β-PtO$_2$
functional: a photodiode's simulation (drift-diffusion, with HSE06's gap and AMSET on r²SCAN's bands)
J$_{sat}$: 318.9 A/cm²
quantum efficiency at a wavelength of 248 nm: 100 %